Computed values

Task: estimate the r2SCAN meta-GGA result for As substituting for S in CuBSSe (I212121) (1 in 8).
Answer: unit cell dimension a 5.050 Å, unit-cell parameter b 5.265 Å, unit-cell edge length c 9.382 Å, mean dopant–neighbour distance over the 2 closest atoms 2.055 Å and volume change per atom 1.170 %

Task: estimate the GGA-PBEsol result for Y2RuCoSi2 (P-4m2).
Answer: unit cell dimension a 4.015 Å and unit-cell edge length c 6.600 Å